DFT results

| Formula | System | Functional | Remark | PE gain (t = 1.2 fs) [eV] | PE gain (t = 7.1 fs) [eV] | PE gain (t = 13 fs) [eV] | PE gain (t = 19.1 fs) [eV] | PE gain (t = 25.9 fs) [eV] | PE gain (t = 33.3 fs) [eV] |
|---|---|---|---|---|---|---|---|---|---|
| Si(100)-(2×1), with one OH and one H on each dimer, and every OH on the same side of the row, after 3.4 exchanges per nm² of OH for Cl | one impact of a neutral 25 eV Ar atom, normally incident, aimed 1.39 Å from Cl at height 1.9 Å and 1.74 Å from Si at depth 0.1 Å, substrate temperature 0 K, depths relative to the highest substrate atom, negative above it | r²SCAN molecular dynamics | one trajectory, not a mean | -0.01 | 0.05 | 0.65 | 3.33 | 6.32 | 3.18 |